First-principles data

HfTiBC in Pc, 2 + 2 superlattice / PET-MAD-S 1.6 (machine-learned potential) (remark: doubtful: it relaxed to a cell whose proportions differ from the given one's by over 8%) / volume: 11.2 Å³ per atom